Calculated properties

C6H3I2NO3 (P-1) by rVV10 (remark: doubtful) → electron effective mass 3.63 electron masses
PdGa (Pm-3m) by DFT-PBEsol → density of states within about 0.2 eV of the Fermi level 0.329 states/eV per atom, mean Fermi velocity 8.905 10⁵ m/s